Calculated properties

crystal	symmetry	method	result
CaYCuTe3	Cmcm, #63	r2SCAN+rVV10	energy above hull 16 meV/atom; cohesive energy 4.38 eV/atom; density 5.67 g/cm³; formation energy with spin-orbit coupling -1.335 eV/atom
Cs2LiYbAt6	Fm-3m	r2SCAN+rVV10	field gradient Vzz (Cs) 0.02 ×10²¹ V/m²; field gradient Vzz (Li) 0.01 ×10²¹ V/m²; field gradient Vzz (At) 27.4 ×10²¹ V/m²; field gradient's asymmetry (At) 0.00
Cr8ZnAl3	P4/mmm, #123	r2SCAN	log moment slope with log volume 1.55; hydrostatic bulk modulus 110 GPa
Y(SeH)Se	Pmn2_1, #31	r2SCAN+rVV10	electrons per atom (filled shells, Y 4d) 1.7; electrons per atom (filled shells, H 1s) 0.6; band centre from the valence band top (filled shells, H 1s) -4.44 eV; electrons per atom (filled shells, Se 4p) 4.6; band centre from the valence band top (filled shells, Se 4p) -1.98 eV
BaZn2Sn2	I4/mmm, #139	r2SCAN	interband ε2 (3 eV) 16; interband ε2 (5 eV) 5.2
LaYMo2C3	Cm, #8	r2SCAN	states at the Fermi level 0.49 per eV per atom
ZrNi4Ru	F-43m, #216	r2SCAN	absorption of a small sphere in water (400 to 700 nm) 12 μm²/μm³; absorption of a small sphere in water (700 to 1350 nm) 3.5 μm²/μm³
BaRhGa6	P4/mmm, #123	r2SCAN	width of hyperbolic range 0.00 eV; mean interband ε2 from 800 to 2500 nm 43